- SiHI(a) → SiH(a) + I(a) on Ti5Si3(0001)-Si/Ti: optB88-vdW//rev-vdW-DF2 (remark: not checked against measurements; the program warned about an electronic state) reaction energy at infinite separation of the adsorbed species -1.03 eV
- the reaction Si2H6* → 2 SiH3* on Si-terminated tetragonal MoSi2(112) precovered with 16.9 F per nm², 1.24 nm² cell: r²SCAN+rVV10//rev-vdW-DF2 (remark: not checked against measurements; the surface itself rearranges; the layer rearranges into a higher form than its reference, and a lower one may exist; the layer has a lower arrangement that the search missed; may include a further rebuilding of the surface) reaction energy at infinite separation of the adsorbed species 0.75 eV
- unpassivated W(110) surface, reaction Ti(NMe2)3* → Ti(NMe2)2* + NMe2* (further dissociation; following Ti(NMe2)4 → Ti(NMe2)3* + NMe2*; the grafted Ti is bonded to four W of the surface), 1.13 nm² cell: RPBE//r²SCAN+rVV10 (remark: not checked against measurements) reaction energy (ΔE_rxn) -0.11 eV
- bare bixbyite In2O3(111), etch step COF2(g) → COF (on 1 In and 1 O) + F (on 2 In), with the surface's In-O parted (COF2 breaking its C-F bond), 1.78 nm² cell: HSE06-D3(BJ)//r²SCAN+rVV10 (remark: not checked against measurements) product energy minus the sum of the isolated reactant energies -2.27 eV
- dissociative loss of Cl from Al(CH3CH(CH2)CH3)2Cl* to Al(CH3CH(CH2)CH3)2* + Cl* on Al-terminated ZrAl3(110) of D0₂₃ type: rev-vdW-DF2 (remark: this method puts whole depositions too far uphill) reaction energy at infinite separation of the adsorbed species -0.13 eV
- *HCOOH → *CHOH + *O on C2H5*-precovered Ru(10-15), 5.9 C2H5* nm⁻², 1.35 nm² cell: rev-vdW-DF2 (remark: not checked against measurements; the layer rearranges into a higher form than its reference, and a lower one may exist; the layer rearranges into a lower form than its reference; the layer has a lower arrangement that the search missed; the search may have missed a lower arrangement of the layer) reaction energy at infinite separation of the adsorbed species -0.59 eV
- CH3CH(CH3)NCHCNCH(CH3)CH3(a) → CH3CH(CH3)NCHCNC(CH3)CH3(a) + H(a) on CoSi2(110)-Co/Si: optB88-vdW//rev-vdW-DF2 (remark: not checked against measurements) reaction energy at infinite separation of the adsorbed species 0.42 eV
- the reaction cyclo[CCHCHCHCHCH]* → CHCHCHCHCHC* on Al/Ru-terminated RuAl(110): r²SCAN+rVV10//rev-vdW-DF2 (remark: not checked against measurements; the slab's lower magnetic state isn't used) reaction energy at infinite separation of the adsorbed species -0.21 eV
- amorphous HfSiO4 network, reaction Si-O + H2S → Si-SH + H-O of one molecule with one Si-O bond, at one 1.63 Å bond picked for a low transition state, with the attacked Si bonded to 4 O, and the leaving O to 1 Si and 1 Hf at an angle of 121° to the bond: r²SCAN on r²SCAN+rVV10 geometries (remark: the same calculation in r2SCAN+rVV10 missed its lab check on reaction energies; a learned potential made the glass; other bonds change too; the search is unsure in glasses with a metal) ΔrE relative to the infinitely separated molecule and glass, negative if exoergic 0.63 eV
- amorphous Si2N2O, reaction Si-O + H2S → Si-SH + H-O of one molecule with one Si-O bond, at one 1.63 Å bond picked for a low transition state, with the attacked Si bonded to 3 O and 1 N, and the leaving O to 2 Si at an angle of 122° to the bond: r²SCAN on r²SCAN+rVV10 geometries (remark: the same calculation in r2SCAN+rVV10 missed its lab check on reaction energies; a learned potential made the glass; the attacked bond doesn't fully break) ΔrE relative to the infinitely separated molecule and glass, negative if exoergic 0.72 eV
- reaction HMe-amd* → Me-amd* + H* on Al-terminated Ni2Al3(10-11), HMe-amd: N,N'-dimethylacetamidine, Me-amd: N,N'-dimethylacetamidinate: optB88-vdW//rev-vdW-DF2 (remark: not checked against measurements) reaction energy at infinite separation of the adsorbed species -0.60 eV
- dissociation of adsorbed SiH(CH3)2 into adsorbed Si(CH3)2 and H on Pt(111): r²SCAN+rVV10//rev-vdW-DF2 (remark: not checked against measurements) reaction energy at infinite separation of the adsorbed species -1.30 eV
- BHOC(CH3)(CHC(CH3)(O))* → acac* + BH* on Rh(100), acac: acetylacetonate: r²SCAN+rVV10//rev-vdW-DF2 (remark: not checked against measurements; a bond is so stretched that an adsorbate may be little more than its pieces) reaction energy at infinite separation of the adsorbed species -0.38 eV
- GaF3(01-12) with one added GaF3 unit, ligand transfer F* + SiCl4 → Cl* + SiFCl3, which hands Cl to the added Ga atom (originally bonded to 6 F), 2.01 nm² cell: HSE06-D3(BJ)//r²SCAN+rVV10 (remark: not checked against measurements; the product has a lower form) reaction energy at infinite separation of both reactants and products -0.57 eV
- the reaction cyclo[CH2CH2CH2CH2CH2]* → cyclo[CH2CH2CH2CH2CH]* + H* on Si/Ti-terminated C54-TiSi2(131) (axes a < b < c): optB88-vdW//rev-vdW-DF2 (remark: not checked against measurements) reaction energy at infinite separation of the adsorbed species 0.17 eV
- amorphous SiO2 with 4.1 OH per nm², reaction O-H* + O-As(NMe2)2* → (O)2As(NMe2)* + HNMe2 (later ligand exchange; following O-H* + As(NMe2)3 → O-As(NMe2)2* + HNMe2; the grafted As is bonded to one O of the surface), 1.45 nm² cell: r²SCAN+rVV10 (remark: not checked against measurements; one patch of a glass that a learned potential made) E(separated products) − E(initial state) 0.61 eV, ΔE_rxn to the adsorbed products, prior to product desorption 0.28 eV, energy required to desorb the gaseous product 0.32 eV
- cyclo[C(CH3)(SiI2)CHCHCHCH]* → cyclo[C(CH3)(SiI)CHCHCHCH]* + I* on the Si-terminated ZrSi2(021) surface (axes c < a < b): r²SCAN+rVV10//rev-vdW-DF2 (remark: not checked against measurements) reaction energy at infinite separation of the adsorbed species -1.24 eV
- otherwise H-terminated AlN(0001)-(2×2) with N adatoms, reaction SiH3* + H* → SiH4(g) (recombinative desorption) at an adatom and the nearest rest atom (N-SiH3 and Al-H), 1.00 nm² cell: rev-vdW-DF2//r²SCAN+rVV10 (remark: not checked against measurements) net reaction energy to the desorbed, separated products 3.25 eV, reaction energy with products still adsorbed 2.72 eV, ΔE_des of the gaseous product 0.53 eV
- Si(001)-2×1 surface terminated by a top layer of Ge, otherwise free of adsorbates, reaction CH2* → CH* + H* (decomposition of an adsorbed fragment; the group's H moves to a surface Ge atom that is two bonds from its site) bridging the two atoms of one dimer (Ge and Ge), 2.36 nm² cell: HSE06-D3(BJ)//r²SCAN+rVV10 (remark: not checked against measurements) reaction energy ΔE 1.35 eV, reaction energy (to the product, at the best site found) 1.20 eV
- bare α-MoO3(010), ligand transfer O* + SOBr2 → O-SOBr* + Br*, which hands Br to a top Mo atom (originally bonded to 6 O), 1.29 nm² cell: RPBE//r²SCAN+rVV10 (remark: not checked against measurements; the ligand ends on another atom; the slab may be too thin) best-site reaction energy, ΔEr, with the separated reactants as the zero of energy 1.91 eV
- Hf(NH3)I3* → HfI3* + NH3* on Hf/N-terminated HfN(100): optB88-vdW//rev-vdW-DF2 (remark: this method puts whole depositions too far uphill) reaction energy at infinite separation of the adsorbed species 0.03 eV
- organosilicate glass (SiCOH) with CH3/Si = 1 (Si22C22O33H66 model), reaction Si-O + H2S → Si-SH + H-O of one molecule with one Si-O bond, at one 1.65 Å bond picked for a low product, with the attacked Si bonded to 3 O and 1 C, and the leaving O to 2 Si at an angle of 128° to the bond: r²SCAN on r²SCAN+rVV10 geometries (remark: the same calculation in r2SCAN+rVV10 missed its lab check on reaction energies; the glass is a bond-switching model) ΔrE relative to the infinitely separated molecule and glass, negative if exoergic 0.30 eV
- amorphous TiSi2O6, reaction Si-O + NH3 → Si-NH2 + H-O of one molecule with one Si-O bond, at one 1.6 Å bond picked as typical, with the attacked Si bonded to 4 O, and the leaving O to 1 Si and 2 Ti at angles of 100° and 151° to the bond: PBE0-D3(BJ) on r²SCAN+rVV10 geometries (remark: the same calculation in r2SCAN+rVV10 missed its lab check on reaction energies; a learned potential made the glass; other bonds change too; the search is unsure in glasses with a metal; the attacked bond doesn't fully break; includes a lasting rearrangement of the glass) ΔrE relative to the infinitely separated molecule and glass, negative if exoergic 0.63 eV
- amorphous Nb2O5, reaction Nb-O + NH3 → Nb-NH2 + H-O of one molecule with one Nb-O bond, mean over 3 typical bonds: rev-vdW-DF2 on r²SCAN+rVV10 geometries (remark: the same calculation in r2SCAN+rVV10 missed its lab check on reaction energies; a learned potential made the glass; the search is unsure in glasses with a metal; at some sites the attacked bond doesn't fully break) ΔrE relative to the infinitely separated molecule and glass, negative if exoergic 0.41 eV
- amorphous Hf2Si2O5N2 network, reaction Si-O + HCl → Si-Cl + H-O of one molecule with one Si-O bond, at one 1.6 Å bond picked for a low transition state and for a low product, with the attacked Si bonded to 3 O and 1 N, and the leaving O to 1 Si and 1 Hf at an angle of 137° to the bond: r²SCAN+rVV10 (remark: this method missed its lab check on reaction energies; a learned potential made the glass; other bonds change too; the search is unsure in glasses with a metal; the attacked bond doesn't fully break) ΔrE relative to the infinitely separated molecule and glass, negative if exoergic -0.20 eV
- the reaction N2H4* → NH2NH* + H* on Ir(211) precovered with 1.6 (MeCp) per nm², 1.82 nm² cell: optB88-vdW//rev-vdW-DF2 (remark: not checked against measurements) reaction energy at infinite separation of the adsorbed species -0.66 eV
- HCOOH* → HCOO* + H* on EtCp-precovered Mo(110) (2.3 EtCp/nm²), 1.75 nm² cell: r²SCAN+rVV10//rev-vdW-DF2 (remark: not checked against measurements) reaction energy at infinite separation of the adsorbed species -1.51 eV
- Si3H8* → SiH3SiHSiH3* + H* on TaSi2(10-12), Si-terminated, 7.9 CH3 nm⁻² precoverage, 1.53 nm² cell: rev-vdW-DF2 (remark: not checked against measurements; the surface itself rearranges; the layer rearranges into a lower form than its reference; an adsorbed state may be short-lived; it may split as it lands; the layer rearranges into a higher form than its reference, and a lower one may exist; the layer has a lower arrangement that the search missed) reaction energy at infinite separation of the adsorbed species -0.37 eV
- (100)-oriented NiO with a clean surface, etch step *OH + *OH → *O + H2O(g) (H2O forming from OH and a neighbouring OH; once the site has reacted with 2 HF), 1.38 nm² cell: rev-vdW-DF2//r²SCAN+rVV10 (remark: not checked against measurements; no Hubbard U; other bonds change too; the initial surface may have a lower form; the reference surface relaxed to a lower form) ΔE to separated products, best site found 1.01 eV
- CO2* → CO* + O*, Al/Cu-terminated η2-CuAl(001), axes b < c < a: rev-vdW-DF2 (remark: not checked against measurements) reaction energy at infinite separation of the adsorbed species 0.27 eV
- Si(100)-(2×1), with one F on each dimer atom, etch step (*Si)2(*SiF)SiF + Cl(g) → (*Si)2SiClF + *SiF• (Cl• breaking the Si-Si dimer bond), 1.18 nm² cell: HSE06-D3(BJ)//r²SCAN+rVV10 with a CCSD(T) cluster correction (remark: not checked against measurements; without the halogen atom's spin-orbit coupling) reaction energy with the separated reactants as the zero of energy -2.05 eV
- SiBrI2(a) → SiI2(a) + Br(a) on the Si-terminated (110) face of Mo5Si3: RPBE//rev-vdW-DF2 (remark: not checked against measurements) reaction energy at infinite separation of the adsorbed species -1.18 eV